[r2SCAN meta-GGA] YMgIn (space group P-62m): resistivity at 300 K of a square wire 8 nm wide in r2SCAN, with any correction for spin-orbit coupling = 45.4 μΩ cm, Drude lifetime of the electrons at 300 K in r2SCAN, with any correction for spin-orbit coupling = 47.3 fs, phonon-limited resistivity at 77 K by Ziman's formula in r2SCAN, with any correction for spin-orbit coupling = 6.37 μΩ cm, plasma energy in r2SCAN, with any correction for spin-orbit coupling = 1.69 eV, rise of the phonon-limited resistivity with temperature at 300 K in r2SCAN, with any correction for spin-orbit coupling = 0.354 % per K, ratio of the highest to the lowest resistivity by direction in r2SCAN, with any correction for spin-orbit coupling = 2.99
[r2SCAN meta-GGA] AlMgSr (space group Imma): resistivity at 300 K of a square wire 8 nm wide in r2SCAN, with any correction for spin-orbit coupling = 29.0 μΩ cm, Drude lifetime of the electrons at 300 K in r2SCAN, with any correction for spin-orbit coupling = 9.3 fs, phonon-limited resistivity at 77 K by Ziman's formula in r2SCAN, with any correction for spin-orbit coupling = 3.76 μΩ cm, plasma energy in r2SCAN, with any correction for spin-orbit coupling = 4.70 eV, rise of the phonon-limited resistivity with temperature at 300 K in r2SCAN, with any correction for spin-orbit coupling = 0.361 % per K, ratio of the highest to the lowest resistivity by direction in r2SCAN, with any correction for spin-orbit coupling = 1.53
[r2SCAN meta-GGA] Nb2MoB2 (space group P4/mbm): resistivity at 300 K of a square wire 8 nm wide in r2SCAN, with any correction for spin-orbit coupling = 26.7 μΩ cm, Drude lifetime of the electrons at 300 K = 20.4 fs, phonon-limited resistivity at 77 K by Ziman's formula in r2SCAN, with any correction for spin-orbit coupling = 1.44 μΩ cm, plasma energy in r2SCAN = 3.51 eV, rise of the phonon-limited resistivity with temperature at 300 K in r2SCAN, with any correction for spin-orbit coupling = 0.429 % per K, ratio of the highest to the lowest resistivity by direction in r2SCAN, with any correction for spin-orbit coupling = 1.73
[r2SCAN meta-GGA] Zr3GeN2 (space group P6_3/mmc): resistivity at 300 K of a square wire 8 nm wide in r2SCAN, with any correction for spin-orbit coupling = 52.2 μΩ cm, Drude lifetime of the electrons at 300 K in r2SCAN, with any correction for spin-orbit coupling = 7.6 fs, phonon-limited resistivity at 77 K by Ziman's formula in r2SCAN, with any correction for spin-orbit coupling = 4.82 μΩ cm, plasma energy in r2SCAN = 4.16 eV, rise of the phonon-limited resistivity with temperature at 300 K in r2SCAN, with any correction for spin-orbit coupling = 0.399 % per K, ratio of the highest to the lowest resistivity by direction in r2SCAN, with any correction for spin-orbit coupling = 1.07
[r2SCAN meta-GGA] CrB-type NbB: resistivity at 300 K of a square wire 8 nm wide in r2SCAN, with any correction for spin-orbit coupling = 23.8 μΩ cm, Drude lifetime of the electrons at 300 K in r2SCAN, with any correction for spin-orbit coupling = 21.1 fs, phonon-limited resistivity at 77 K by Ziman's formula in r2SCAN, with any correction for spin-orbit coupling = 0.62 μΩ cm, plasma energy in r2SCAN, with any correction for spin-orbit coupling = 4.90 eV, rise of the phonon-limited resistivity with temperature at 300 K in r2SCAN, with any correction for spin-orbit coupling = 0.455 % per K, ratio of the highest to the lowest resistivity by direction = 1.53
[r2SCAN meta-GGA] Zr4BN3 (space group Pm-3m): resistivity at 300 K of a square wire 8 nm wide in r2SCAN, with any correction for spin-orbit coupling = 34.9 μΩ cm, Drude lifetime of the electrons at 300 K in r2SCAN, with any correction for spin-orbit coupling = 7.3 fs, phonon-limited resistivity at 77 K by Ziman's formula in r2SCAN, with any correction for spin-orbit coupling = 2.11 μΩ cm, plasma energy in r2SCAN, with any correction for spin-orbit coupling = 5.38 eV, rise of the phonon-limited resistivity with temperature at 300 K in r2SCAN, with any correction for spin-orbit coupling = 0.441 % per K, ratio of the highest to the lowest resistivity by direction = 1.00
[r2SCAN meta-GGA] AgCu7 (space group Fm-3m): resistivity at 300 K of a square wire 8 nm wide in r2SCAN, with any correction for spin-orbit coupling = 10.8 μΩ cm, Drude lifetime of the electrons at 300 K in r2SCAN, with any correction for spin-orbit coupling = 29.5 fs, phonon-limited resistivity at 77 K by Ziman's formula = 0.34 μΩ cm, plasma energy in r2SCAN, with any correction for spin-orbit coupling = 8.70 eV, rise of the phonon-limited resistivity with temperature at 300 K in r2SCAN, with any correction for spin-orbit coupling = 0.360 % per K, ratio of the highest to the lowest resistivity by direction in r2SCAN, with any correction for spin-orbit coupling = 1.00
[r2SCAN meta-GGA] Zr5C3N2 (space group R-3m): resistivity at 300 K of a square wire 8 nm wide in r2SCAN, with any correction for spin-orbit coupling = 27.0 μΩ cm, Drude lifetime of the electrons at 300 K in r2SCAN, with any correction for spin-orbit coupling = 11.6 fs, phonon-limited resistivity at 77 K by Ziman's formula in r2SCAN, with any correction for spin-orbit coupling = 0.81 μΩ cm, plasma energy in r2SCAN, with any correction for spin-orbit coupling = 5.61 eV, rise of the phonon-limited resistivity with temperature at 300 K in r2SCAN, with any correction for spin-orbit coupling = 0.484 % per K, ratio of the highest to the lowest resistivity by direction = 1.58